First-principles data

* Sc2CuGe (space group Amm2): r2SCAN calculated density 5.03 g/cm^3, energy above the convex hull of competing phases 68 meV atom⁻¹, atomisation energy per atom 4.57 eV atom⁻¹, Fermi-level density of states 0.45 per eV per atom
* monoclinic Rb<sub>3</sub>Li<sub>2</sub>SiAs<sub>3</sub> (space group #12): HSE06+D3 calculated energy band gap 1.99 eV
* orthorhombic Ca<sub>2</sub>LaRh<sub>2</sub>O<sub>7</sub> (space group #36): r2SCAN+rVV10 (remark: the magnetic order is undecided) maximum local moment m<sub>max</sub> 0.27 μB, spontaneous magnetization 0.08 T, modulus of the electron spin polarization P(E<sub>F</sub>) 99 %, energy gain of the FM state over the most stable alternative spin configuration 1 meV per magnetic atom
* Ni5Ga2N (space group Cmmm): r2SCAN magnetic moment per atom 0.00 Bohr magnetons per atom
* rhombohedral ordered InAs<sub>0.8</sub>P<sub>0.2</sub> (space group #160): r2SCAN magnetic moment per atom 0.00 Bohr magnetons per atom
* tetragonal LiLaAlPN<sub>4</sub> (space group #82): HSE06 formation enthalpy -1.19 eV atom⁻¹
* NaF2 (space group Pnnm), (101) surface: HSE06, as a correction to r2SCAN+rVV10 ionisation energy calculated with HSE06 9.66 eV, hybrid-functional (HSE06) electron affinity at the most stable facet 5.37 eV
* monoclinic BaPdPt<sub>2</sub> (space group #8): r2SCAN calculated density 13.00 g/cm^3, energy above the convex hull of competing phases -3 meV atom⁻¹, atomisation energy per atom 5.06 eV atom⁻¹, Fermi-level density of states 0.52 per eV per atom